the reaction CH3OH* → CH3O* + H* on Ru(0001) precovered with 1.3 dmpd per nm² (1.59 nm² cell, dmpd: 2,4-dimethylpentadienyl) was studied in r²SCAN+rVV10//rev-vdW-DF2 (remark: the same calculation in rev-vdW-DF2 missed its lab check on clean surfaces' barriers; any barrier to entering the layer is left out), where its Ea,app (from the gas-phase reactant) equals -0.15 eV.
the elementary step MoI₄* → MoI₃* + I* on NH-covered Mo(110) with 10.7 preadsorbed NH per nm² (1.12 nm² of surface per periodic cell) was studied in optB88-vdW//rev-vdW-DF2 (remark: the same calculation in rev-vdW-DF2 missed its lab check on clean surfaces' barriers; the barrier may be far too high, as the path may not begin at the reactant's lowest pose; the layer rearranges into a higher form than its reference, and a lower one may exist), where its Ea,app (from the gas-phase reactant) equals -2.35 eV.